DFT results

Within LC-ωPBE, a dangling bond of N3≡Ga• type near the GaN(11̄00)/SiO₂ interface (0.7 Å into the GaN from interface 2, total charge 0, reaction: Ga• + H2O → Ga-OH + H) (remark: one path at one site in one model; a doubtful saddle; no saddle lies above both ends; not checked against measurements) is found to have an energy of the transition state with respect to the neutral dangling bond plus free H₂O of 1.45 eV.